Calculated properties

Formula  Space group  System  Functional  Remark  Result
uncovered (111) face of rhodium  -  O atom (bonded to O, and to Rh of the surface; one of 2 alike) of intact adsorbed O3, coverage 1.01 per nm²  RPBE ΔSCF on r²SCAN+rVV10 geometries  not checked against measurements; at best metastable, as a reacted form is lower  O 1s core-level shift (CLS) in binding energy from O bonded to O in the free O₃ molecule, after addition of the adsorbate-free work function -6.14 eV
cubic-derived (Fm-3m) HfO₂ (100) film with 8 layers of metal ions and vacuum on both sides  -  bare, held to its symmetry  HSE06 on r²SCAN+rVV10 geometries  not checked against measurements; keeps its phase only while its symmetry is held  E_surf (mean of both faces) 2.51 J/m^2; energy with respect to the bulk monoclinic (P21/c) phase 735.1 meV per cation; absolute electrostatic potential energy difference between the vacuum regions on either side of the slab 0.00 eV
H_i in a melt-quenched a-InGaZnO₄ model, dT/dt = -270 K/ps during the quench  -  168-atom sample no. 6  hybrid DFT (HSE06)  a learned potential made the glass; not checked against measurements; the RPA puts such levels lower in energy  +1/-1 charge-state transition level measured downward from the CBM (each charge at its preferred site, non-hydride configurations excluded at -1) -0.98 eV; defect level +1/-1 below E_C (positive = below the CBM), with each charge state at its minimum-energy site -0.41 eV
a-In₂O₃  -  O atom (bonded to 3 In; 1.69 Å from the defect) at interstitial H (charge -1; as a hydroxyl; nearest metals In at 2.2 Å, In at 2.4 Å, In at 2.5 Å, In at 3.0 Å and In at 3.4 Å)  DFT (r2SCAN)  such values missed their lab check; a learned potential made the glass; it may ionize in a larger cell; metals trap two of the electrons, and in HSE06 such forms are almost never as stable as charge +1  ¹⁷O quadrupolar coupling constant C_Q 5.63 MHz; electric field gradient asymmetry parameter 0.50
amorphous Ga-Zn oxide (Ga:Zn = 5:1)  -  H atom (neighbours Zn at 1.86 Å (which has 4 O), Ga at 1.94 Å (4 O), Ga at 2.19 Å (4 O); nearest O at 2.13 and 2.16 Å) with the most spin in its sphere at interstitial H (charge 0; as H on metal; nearest metals Zn at 1.9 Å, Ga at 1.9 Å, Ga at 2.2 Å, Ga at 2.9 Å and Zn at 2.9 Å)  DFT (r2SCAN)  a learned potential made the glass; this form is never the stable one in HSE06  isotropic hyperfine coupling a_iso(¹H) 1068 MHz; smallest-magnitude principal value of the ¹H hyperfine tensor 1062 MHz; principal hyperfine parameter A_ii of ¹H (second largest in magnitude) 1066 MHz; strongest principal hyperfine coupling to the hydrogen-1 nucleus 1075 MHz
gas-phase dissociative ionization e⁻ + Zr(MeCp)2 → Zr(MeCp) + MeCp⁺ + 2 e⁻  -  -  PBE0-D3(BJ)//ωB97X-D3(BJ)  not checked against measurements; a ground state's spin is unsure  reaction threshold energy from thermochemistry at 0 K 12.56 eV
amorphous phase of In-Ga-Zn-O with 1:1:4 cation stoichiometry  -  In atom (neighbours O at 2.16, 2.16, 2.20, 2.22, 2.23 and 2.31 Å; nearest metal Zn at 3.05 Å; 5.56 Å from the defect) at an O vacancy (charge +1; the missing O was bonded to 4 Zn; nearest metals Zn at 2.0 Å, Zn at 2.1 Å, Zn at 2.2 Å, Zn at 3.2 Å and Zn at 3.3 Å)  LAK on r²SCAN geometries  a learned potential made the glass; this form is never the stable one in HSE06  local s spin magnetization inside the PAW sphere 0.003 electrons; p contribution to the atom's net spin in its projector augmented-wave (PAW) sphere 0.001 electrons; spin-up minus spin-down d occupation in the atom's PAW sphere 0.001 electrons
pristine (0001) facet of α-phase Al₂O₃  -  surface Al atom (bonded to 3 O, and to N of the adsorbate; 0.3 Å above the adsorbate-free surface's top heavy atom) beside intact adsorbed SiH2(NEt2)2, coverage 0.73 per nm²  r²SCAN ΔSCF on r²SCAN+rVV10 geometries  its lab check passed, but had no case like this; partly dissociated, with a bond stretched by over 18%  aluminum 2p3/2 core-electron binding energy shift (ΔCEBE) from the same level in the substrate -0.88 eV; initial-state contribution to the Al 2p3/2 core-level shift relative to the substrate peak -1.08 eV; core-hole screening contribution to the Al 2p3/2 BE shift relative to the substrate signal 0.20 eV
gaseous Zr(OiPr)4  -  -  PBE0-D3(BJ)  -  total dipole moment 0.30 D; ε_HOMO -7.37 eV; calculated HOMO/LUMO gap, ΔE_H-L 7.09 eV; ZPE 1026.6 kJ/mol; entropy at 298 K and standard pressure 734 J/(mol K); strongest IR band position (harmonic) 1203 1/cm
orthorhombic nickel monosilicide  Pnma  Ge_Ni defect  RPBE + defect scattering theory  not checked against measurements  orientationally averaged specific residual resistivity (dilute limit) 19.5 μΩ cm per at.%
gallium zinc oxide (amorphous, 1 Ga per 5 Zn)  -  Zn atom (bonded to 4 O; 3.81 Å from the defect) at interstitial H (charge -1; as a hydroxyl; nearest metals Zn at 2.5 Å, Zn at 2.6 Å, Zn at 2.7 Å, Zn at 3.0 Å and Zn at 3.0 Å)  LAK on r²SCAN geometries  such values missed their lab check; a learned potential made the glass; it may ionize in a larger cell; metals trap two of the electrons, and in HSE06 such forms are almost never as stable as charge +1  zinc-67 quadrupolar coupling C_Q -9.8 MHz
amorphous SiO₂ network averaging 1/6 OH group per Si atom (model stoichiometry Si₃₆O₇₅H₆)  -  one HF molecule  transition-state theory on r²SCAN+rVV10  not checked against measurements; the glass is a bond-switching model; uncertain by an order of magnitude or more; a real film may be far more permeable; in some cells a lower path may be missing  log10 permeability in mol/(m s Pa) at 200 °C (dilute-gas limit, median of 5 cells) -15.3; log10 permeability in mol/(m s Pa) at 400 °C (dilute-gas limit, median of 5 cells) -15.3
amorphous In-Ga-Zn oxide (In:Ga:Zn = 2:1:2)  -  O atom (bonded to 2 In and 2 Zn; 2.79 Å from the defect) at interstitial H (charge +1; as a hydroxyl; nearest metals Zn at 2.5 Å, Zn at 2.6 Å, In at 2.8 Å, Zn at 2.9 Å and Zn at 3.0 Å)  LAK on r²SCAN geometries  such values missed their lab check; a learned potential made the glass  ¹⁷O quadrupolar coupling constant C_Q 1.36 MHz
amorphous In-Zn oxide (In:Zn = 1:2)  -  Zn atom (neighbours O at 1.91, 1.92 and 1.95 Å; nearest metal In at 2.84 Å; 1.73 Å from the defect) at an O vacancy (charge +1; the missing O was bonded to 2 In and 1 Zn; nearest metals Zn at 1.7 Å, In at 1.8 Å, In at 2.3 Å, In at 3.3 Å and Zn at 3.6 Å)  LAK on r²SCAN geometries  not checked against measurements; a learned potential made the glass; the isotropic part lacks core polarization; this form is never the stable one in HSE06  ⁶⁷Zn isotropic hyperfine parameter A_iso 126 MHz; principal ⁶⁷Zn HFCC (smallest in magnitude) 114 MHz; principal value of A(⁶⁷Zn) with the second-largest magnitude 117 MHz; ⁶⁷Zn HFC tensor principal value of greatest magnitude 147 MHz
SnO₂:Ge (P42/mnm, 6.25% of the Sn sublattice, [Ge] = 1.7×10²¹ cm⁻³)  -  periodic array of neutral dopants, at the undoped r2SCAN lattice, no spin-orbit coupling  DFT (r2SCAN)  not checked against measurements  conduction band velocity renormalization v/v_undoped at the nominal Fermi level for one electron per dopant (corrected for Brillouin-zone folding) 1; unfolded conduction band (CB) weight at the Fermi level for an electron density equal to the dopant density 98 %; germanium admixture in the conduction band at the level reached if each dopant gave one electron 3.9 %; pre-doping CB weight on the replaced atom at E_F for 1 e⁻ per dopant 3.2 %
Zr(NMe2)4 adsorbed on Si(110), with one H on each top Si atom  -  coverage 0.80 per nm², intact  HSE06-D3//r²SCAN+rVV10  not checked against measurements  adsorbate binding energy E_b (more negative = stronger binding) -0.72 eV
wurtzite Zn0.67Mg0.33O with Sn on 2.08% of the cation sites and compensating vacancies on 2.08% of the cation sites  -  stress-free, one quasi-random Zn30Mg16SnO48 cell, single domain  hybrid DFT (HSE06)  the same calculation in r2SCAN+rVV10 missed its lab check; uncertain, as one strain is very soft; linear only in small strains; functionals disagree widely  piezoelectric strain constant d33 21.1 pm/V
Al(C₂H₅)Br₂ adspecies on the Al termination of Al₃Ti(110)  -  -  rev-vdW-DF2  some starts fell apart, so it may be short-lived  shortest Al-Ti distance (adsorbate Al, surface Ti) 2.79 Å; d_min(Al_ads-Al_surf) 2.96 Å; shortest Br-Al distance (adsorbate Br, surface Al) 2.48 Å; longest Al-Br bond length in the adsorbate 2.66 Å; adsorbate Al–C bond length 2.00 Å; internal C-C bond length of the adsorbate 1.53 Å
Zr5Sn3Si  P63/mcm  r2SCAN structure  r²SCAN + Boltzmann transport with a constant mean free path  not checked against measurements  three-axis average of the transverse orbital MR at a field-mean free path product of 100 T nm 4.0 %; three-axis average of the transverse orbital MR at a field-mean free path product of 1000 T nm 79 %; ordinary (orbital) longitudinal magnetoresistance averaged over three axes at a field–mean-free-path product of 100 T nm 1.9 %; ordinary (orbital) longitudinal magnetoresistance averaged over three axes at a field–mean-free-path product of 1000 T nm 24 %
formation of Ru(C₆H₆)(SiH₃)₂ from Ru(C₆H₆) and Si₂H₆ by gas-phase oxidative addition  -  -  PBE0-D3(BJ)//ωB97X-D3(BJ) (ωB97X-V for some structures)  the same calculation in ωB97M-V missed its lab check on transition metals' reaction enthalpies; a species has a lower, rearranged form; the bond is only partly broken in the product; a species is a high-lying triplet, not what would really form  298 K reaction enthalpy -160.5 kJ/mol
gas-phase elimination of an atomic hydrogen anion from CH₂Br⁻ to leave CHBr  -  -  ωB97M-V//ωB97X-D3(BJ)  not checked against measurements; a ground state's spin is unsure  energy change on dissociation at 0 K 4.47 eV
bare Mo(110)  -  tricarbonyl(trimethylenemethane)ruthenium adsorbed on a full inhibitor layer of butanethiol (bound by BuSH → C4H9S* + ½ H2; 5.9 per nm²), 1.54 nm² cell, gas at 10 Pa  transition-state theory on rev-vdW-DF2//r²SCAN+rVV10  not checked against measurements; with estimated vibrations  log10 θ_eq of the intact molecule at 250 °C, neglecting reactions -11.6
the aqueous cleavage of the Si-O bond of Si(OH)3-OB(OH)3⁻ (a cluster model of borosilicate glass) by HF  -  3 further explicit waters, etchant at 1 mol/L, associative path  LC-ωPBE-D3(BJ)/SMD//B3LYP-D4  this method missed its lab check; the change with temperature is unreliable  log₁₀(k_TST/s⁻¹) per bond (80 °C, [etchant] = 1 M) 2.2
gallium monoarsenide  -  Re_Ga defect, neutral  DFT-PBEsol  from a small supercell, whose images affect the defect strongly  interatomic separation r(Re-As) for the 4 As atoms closest to Re 2.38 Å; harmonic rhenium–arsenic stretch constant for the 4 closest arsenic atoms 11.5 eV/Å²
bare Ru(0001)  -  C atom (bonded to H, 2 C and Pt; one of 2 alike) of intact adsorbed Pt(MeCp)Me3, coverage 0.99 per nm²  r²SCAN+rVV10  partly dissociated, with a bond stretched by over 18%; at best metastable, as a reacted form is lower  bond length d(C-H) 1.08 Å; shortest C-C bond distance 1.43 Å; maximum C–C bond length 1.48 Å; bond length d(C-Pt) 2.31 Å; perpendicular height above the outermost heavy atom of the adsorbate-free substrate 3.0 Å
substitutional Re on the W site with an adjacent H adatom in freestanding single-layer 2H-WSe₂  -  -  r²SCAN+rVV10+SOC  the same atoms are lower as another defect; such values missed their lab check  ε(0/-) − E_v 1.70 eV; E_c − ε(0/-) -0.29 eV; ε(0/-1) vs. vacuum -3.38 eV
CH₃N(CH)NH(a) → CH₃N(CH)N(a) + H(a) on the Pt(111) facet  -  -  rev-vdW-DF2  not checked against measurements  reaction energy with each species adsorbed separately 0.21 eV
solid Ga(C11H22N3Si2)(Me)2 (C11H22N3Si2 has SMILES C[Si](C)(C)[N-]c1cccc(N[Si](C)(C)C)n1)  -  molecular crystal, space group P21/c, 4 formula units per primitive cell, hypothetical packing copied from the Al analogue  r²SCAN+rVV10//rev-vdW-DF2  the same calculation in rev-vdW-DF2 missed its lab check on differences between like compounds  energy of sublimation in the static-lattice approximation 118.8 kJ/mol; molar enthalpy of sublimation at T = 298 K, taken as the electronic sublimation energy minus 2RT 113.8 kJ/mol
amorphous Ta₂O₅ with 4.7 OH/nm²  -  reaction HfCpCl3 → Hf(C5H5)Cl2* + Cl* (HfCpCl3 = trichloro(cyclopentadienyl)hafnium), 1.27 nm² cell, gas at 10 Pa  transition-state theory on r²SCAN+rVV10  this method missed its lab check on sticking probabilities; includes a surface proton's move; one patch of a glass that a learned potential made; the product can fall back, so it assumes a further step that takes 1 s; the saddle may be that of another motion; the slab has a lower form  log10 of net reaction events per site per second at 150 °C, disregarding competing reactions -3.5; log10 of net reaction events per site per second at 250 °C, disregarding competing reactions -2.7; log10 of net reaction events per site per second at 350 °C, disregarding competing reactions -2.2; log10 of net reaction events per site per second at 450 °C, disregarding competing reactions -3.1
reaction chain-C6* → 2 CCC* on Al/Rh-terminated RhAl(110)  -  chain-C6: a chain of bare carbon atoms  rev-vdW-DF2  this method missed its lab check; a much lower path may exist  activation barrier relative to the adsorbed reactant 2.21 eV
cubic titanium(III) nitride  Fm3̄m  in tension along [211], other stresses relaxed  DFT (r2SCAN)  -  transverse strain ε_⊥ orthogonal to [011̄] and the load under an applied tensile strain of 1% -0.3 %; transverse strain ε_⊥ orthogonal to [011̄] and the load under an applied tensile strain of 2.5% -0.6 %; transverse strain ε_⊥ orthogonal to [011̄] and the load under an applied tensile strain of 5% -1.3 %; transverse strain ε_⊥ orthogonal to [011̄] and the load under an applied tensile strain of 7.5% -1.8 %; transverse strain ε_⊥ orthogonal to [011̄] and the load under an applied tensile strain of 10% -2.3 %; transverse strain ε_⊥ orthogonal to [011̄] and the load under an applied tensile strain of 12.5% -2.7 %
AlClI adsorbate on the Al/Ir-terminated IrAl(110) facet  -  -  optB88-vdW//rev-vdW-DF2  the same calculation in rev-vdW-DF2 missed its lab check; some starts fell apart, so it may be short-lived  reaction energy to form it from solid aluminum and gaseous HCl, HI and H₂ -4.38 eV